Calculated properties

When Mg_{i} in BN in F-43m, No. 216 (electrically neutral) is calculated with GGA-PBEsol (remark: from a small supercell, whose images affect the defect strongly), the on-site IFC of Mg (softest axis) is 28.7 eV/Å², the middle eigenvalue of the on-site force-constant matrix of Mg is 29.2 eV/Å² and the largest eigenvalue of the on-site force-constant matrix of Mg is 60.7 eV/Å².